Simulation summary

Q: What does HSE06 give for a (112̄0) slab of wurtsalt ZnZrN₂ (space group P3m1, no. 156) (6.5 Å film)?
A: The calculated smallest direct gap is 3.258 eV.

Q: What does AM05 give for Cd substituting for Si in B20 CoSi (space group P213) (1 in 16)?
A: The calculated gap between filled and empty levels is 0.000 eV.

Q: What does TM give for trigonal Co₂PtCu₄Al₃ (space group P3m1, no. 156)?
A: The density of states within about 0.4 eV of the Fermi level is 0.618 states/eV per atom, the spin polarisation near the Fermi level is -35.90 % and the largest spin moment on one atom is 1.506 μB.

Q: What does r²SCAN+SOC give for tetragonal TiMo₇ (space group P4/mmm, no. 123)?
A: The density of states within about 0.4 eV of the Fermi level is 0.517 states/eV per atom.

Task: estimate the CAM-B3LYP result for Ca substituting for Cd in CdCN2 (space group R-3m) (1 in 13).
Answer: calculated widest gap near the Fermi level 6.657 eV and calculated gap between filled and empty levels 6.657 eV

Task: estimate the MACE-MPA-0 (machine-learned potential) result for LuTaO4 (space group C2/m).
Answer: lowest optical phonon at the zone centre (negative if imaginary) 54.05 cm⁻¹

Task: estimate the r²SCAN result for Ti_Si (site 2 of 3) in orthorhombic barium silicide (1 in 16).
Answer: net spin moment of the cell 2 μB and largest spin moment on one atom 1.235 μB

Q: What does r²SCAN give for Fe_Co (next to 8 Al) in orthorhombic Co₄Al₃Ge (space group Pmmm, no. 47) (1 in 16) (remark: doubtful)?
A: The substitution energy is 0.61 eV.

Task: estimate the r²SCAN result for monoclinic Mg₃CdZn₂Te₃S₃ (space group Pm, no. 6) (remark: doubtful: it includes the strain energy of another functional's geometry).
Answer: formation energy -0.98 eV/atom

Task: estimate the r²SCAN+rVV10 result for a (100) slab of tetragonal ScAlN₂ (space group P4/nmm, no. 129) (12.3 Å film).
Answer: calculated smallest direct gap 1.022 eV

Q: What does PBEsol give for Sn substituting for As in Pt5NiAs (space group Pmmm) (1 in 4)?
A: The density of states within about 0.4 eV of the Fermi level is 1.108 states/eV per atom, the net spin moment of the cell is 0.000 μB and the largest spin moment on one atom is 0.654 μB.

Q: What does HSE06 give for a (100) slab of K₂CdSiTe₄ (about 13 Å thick (on the ordered crystal's own axes), with S for the outermost Te)?
A: The calculated band gap is 2.50 eV.